compound	system	functional	remark	decadic logarithm of the rate coefficient in s⁻¹ for reaction out of the adsorbed state at 250 °C
amorphous SiO2 with 4.1 OH per 100 Å² of surface	reaction [C2H3O2]* + Ru(dmpd)2 → dmpd* + [C2H3O2]Ru(dmpd) (Ru(dmpd)2 = bis(2,4-dimethylpentadienyl)ruthenium) at a full inhibitor layer of acetic acid (bound by AcOH + OH* → C2H3O2* + H2O; 3.4 per nm²), less one molecule per cell,, A = 1.45 nm², P = 10 Pa	transition-state theory on HSE06-D3(BJ)//r2SCAN+rVV10	not checked against measurements; a higher saddle may lie on the way; a lower path may exist; from a constrained structure, not a true saddle; one patch of a glass that a learned potential made; the slab has a lower form; with estimated vibrations	-28.2